DFT results

α-cristobalite SiO2(101) with 4.9 single silanols per nm², reaction O-H* + O-WF5* → (O)2WF4* + HF (later ligand exchange; following O-H* + WF6 → O-WF5* + HF; the grafted W is bonded to one O of the surface), 1.63 nm² cell / r²SCAN+rVV10 / Bader charge of the reacting O atom at the transition state -1.42 e / Bader charge of the reacting H atom at the transition state 0.74 e / Bader charge of the reacting W atom at the transition state 3.40 e / Bader charge of the reacting F atom at the transition state -0.74 e
hydroxylated α-phase Al<sub>2</sub>O<sub>3</sub>(0001) at 15.3 bridging OH per nm², reaction O-H* + O-AlH2(NEtMe2)* → (O)2AlH(NEtMe2)* + H2 (later ligand exchange; following O-H* + AlH3(NEtMe2) → O-AlH2(NEtMe2)* + H2; the grafted Al is bonded to one O and one OH of the surface), cell area 1.37 nm² / r²SCAN+rVV10 (remark: charges from the smooth valence density) / Bader charge of the reacting O atom at the transition state -1.53 e / Bader charge of the reacting Al atom at the transition state 2.41 e